Calculated properties

rev-vdW-DF2 run on substitutional Co at a site 3.6 Å below the Cu(100) surface (remark: a lower magnetic state may have been missed) finished: height of Co above the clean surface's top atoms = -3.58 Å, displacement of Co from the lattice site = 0.03 Å, distance from Co to the nearest Cu = 2.52 Å, Bader charge of Co = -0.01 e, largest displacement of a host atom = 0.02 Å